Calculated properties

Crystal	Symmetry	Case	Method	Remark	Result
β-silver metavanadate	Cm, #8	substitutional C on the O site (C_O), site 2a at 0.43 0 0.85	r2SCAN with HSE06 band edges	-	number of singly occupied orbitals in the +2 charge state 2; number of singly occupied orbitals in the 0 charge state 2
double perovskite Ba2YSbO6	Fm-3m, #225	Y vacancy defect (Vac_Y)	r2SCAN with HSE06 band edges	-	number of singly occupied orbitals in the 0 charge state 1; number of singly occupied orbitals in the -1 charge state 0.00
orthorhombic Ba2Sn	Pnma, #62	native Sn interstitial (Sn_i)	r2SCAN with HSE06 band edges	further charges may be stable	number of singly occupied orbitals in the 0 charge state 2
CaTi2O5	Pbam	Ni on Ti's site, site 4h at 0.12 0.64 0.5	r2SCAN with HSE06 band edges	further charges may be stable	number of singly occupied orbitals in the +3 charge state 5